Simulation summary

Task: estimate the r2SCAN+rVV10 result for hexagonal iridium diboride (IrB₂) [P6₃/mmc, #194].
Answer: total magnetic moment per atom 0.00 Bohr magnetons per atom

Task: estimate the r2SCAN+rVV10 result for marcasite-type ruthenium diphosphide.
Answer: total magnetic moment per atom 0.00 Bohr magnetons per atom

Task: estimate the r2SCAN+rVV10 result for chalcopyrite CuGaTe2 [I-42d].
Answer: total magnetic moment per atom 0.00 Bohr magnetons per atom

Q: What does r²SCAN give for tetragonal ErBe₂Si₂ [I4/mmm, #139] (remark: 4f moments left out)?
A: The total magnetic moment per atom is 0.00 Bohr magnetons per atom.

Q: What does r2SCAN+rVV10 give for Hg2Zr3Te8 [R-3m]?
A: The total magnetic moment per atom is 0.00 Bohr magnetons per atom.

Q: What does r²SCAN give for tetragonal mercury indium selenide (HgIn₂Se₄) [I-4, #82]?
A: The total magnetic moment per atom is 0.00 Bohr magnetons per atom.

Task: estimate the r²SCAN result for tetragonal Ca₂PBr [I4₁/amd, #141].
Answer: total magnetic moment per atom 0.00 Bohr magnetons per atom

Task: estimate the r²SCAN result for tetragonal YRhIrSi₂ [P4/nmm, #129].
Answer: total magnetic moment per atom 0.00 Bohr magnetons per atom

Task: estimate the r2SCAN+rVV10 result for tetragonal Lu₂Ir₂Bi [I4/mmm, #139].
Answer: total magnetic moment per atom 0.00 Bohr magnetons per atom

Q: What does r²SCAN give for trigonal RbLaCu₂Sb₂ [P-3m1, #164]?
A: The total magnetic moment per atom is 0.00 Bohr magnetons per atom.

Task: estimate the r2SCAN+rVV10 result for tetragonal zinc tin antimonide (ZnSnSb₂) [I-42d, #122].
Answer: total magnetic moment per atom 0.00 Bohr magnetons per atom

Q: What does r²SCAN give for orthorhombic Ac₂Rh₅B₄ [Fmmm, #69]?
A: The total magnetic moment per atom is 0.00 Bohr magnetons per atom.